Computed values

formula & symmetry & theory & result \\
\hline
Mg$_{3}$Ca$_{4}$ & I4/mmm, no. 139 & r²SCAN & volume 33 Å³ per atom \\
LaPrCr₂O₆ (lanthanum praseodymium chromium oxide) & Pmc2₁, #26 & r2SCAN+rVV10 & electrons' distance to the next band at their edge 0.07 eV; holes' least distance to the next band, among the states near their edge 0.00 eV; hole mass in the lightest direction 4.19 mₑ; hole mass in the heaviest direction 5.42 mₑ; distance from the holes' edge to the other spin's 0.00 eV; holes' distance to the next band at their edge 0.00 eV \\